DFT results

compound	space group	system	theory	remark	result	experiment
beta-PtI2	P21/c	(001) surface, 10.0 Å film	HSE06@PBE	-	calculated minimum direct band gap 1.301 eV	-
Ti5HfN6	C2/m, #12	-	DFT (PBE)	-	V/N 10.0 Å³/atom	-
Ta6CN2	P312, #149	-	revTPSS	-	DOS within ~0.4 eV of EF 0.310 states/eV per atom	-
wurtzite gallium(III) arsenide	P63mc, #186	(10-10) surface, 6.9 Å thick film	PBE0@PBE	-	E_vac − E_CBM 3.30 eV	GaAs (cubic, F-43m): electron affinity 4.07 eV
Pb2NbTiO6	Pmm2	-	r2SCAN meta-GGA	-	calculated band-gap energy 0.00 eV	-
CoMnAs	Pmm2, #25	-	DFT-LDA	-	net magnetization 0.96 μ_B/atom	-
MoTaS2Te2	P-6m2, #187	neutral O_i, calculated in a cell of 24 atoms	DFT (PBE)	doubtful	DOS within ~0.4 eV of EF 0.306 states/eV per atom	-
AlInSb2	R3m, #160	(11-20) surface, 9.0 Å thick film	DFT (PBEsol)	-	surface energy γ 0.50 J/m2	-